Simulation summary

Q: What does WC give for the Hf_Ti defect (site 2 of 2) in Th2S3-type titanium(III) oxide (dopant: Hf, 12.5%)?
A: The calculated width of the largest electronic gap close to E_F is 1.289 eV.
As measured, undoped Ti2O3 (R-3c) has a band gap of 0.1 eV.

Task: estimate the HSE06 result for MgMoF5 [C2/c] (remark: not the ground state).
Answer: calculated width of the largest electronic gap close to E_F 3.462 eV, calculated HOMO-LUMO energy gap ΔE_HL 3.462 eV and largest local magnetic moment (spin contribution) 1.972 Bohr magnetons

Q: What does HSE06 give for the Hf_Ta defect (site 1 of 2) in triclinic Bi₄Ta₂O₁₁ (bismuth tantalum oxide) [No. 2] (substitution level 1/4)?
A: The calculated width of the largest electronic gap close to E_F is 2.674 eV, the calculated HOMO-LUMO energy gap ΔE_HL is 0.887 eV, the total magnetic moment per cell is 1 Bohr magnetons and the largest local magnetic moment (spin contribution) is 0.189 Bohr magnetons.

Q: What does HSE06 give for monoclinic Ge₂TeS₂ [No. 9]?
A: The calculated width of the largest electronic gap close to E_F is 2.163 eV and the calculated HOMO-LUMO energy gap ΔE_HL is 2.163 eV.